First-principles data

Task: estimate the transition-state theory on RPBE with r2SCAN+rVV10's prefactor result for an isolated Sn adatom at the A-type step (square microfacet) of Re(0001) (remark: the same calculation in r2SCAN+rVV10 missed its lab check on barriers; the prefactor is assumed, and may be tenfold off).
Answer: single-path rate of adatom descent at the step via atomic exchange at 25 °C 80 s⁻¹, single-path rate of adatom descent at the step via atomic exchange at 100 °C 8700 s⁻¹, single-path rate of adatom descent at the step via atomic exchange at 250 °C 1.8e+06 s⁻¹ and single-path rate of adatom descent at the step via atomic exchange at 400 °C 3.5e+07 s⁻¹

Task: estimate the transition-state theory on r2SCAN+rVV10 with PBEsol's prefactor result for a single Rh adatom at an A step (with a square microfacet), with Bi in every second site of its edge, of Rh(111) (remark: this method missed its lab check on barriers; the adatom is metastable, as it's lower once it enters or rearranges the surface; the slab's magnetism may be an artefact; the added element's arrangement is assumed; the prefactor is assumed, and may be tenfold off).
Answer: single-path rate of adatom descent at the step via atomic exchange at 25 °C 71000 s⁻¹, single-path rate of adatom descent at the step via atomic exchange at 100 °C 2.5e+06 s⁻¹, single-path rate of adatom descent at the step via atomic exchange at 250 °C 1.5e+08 s⁻¹ and single-path rate of adatom descent at the step via atomic exchange at 400 °C 1.4e+09 s⁻¹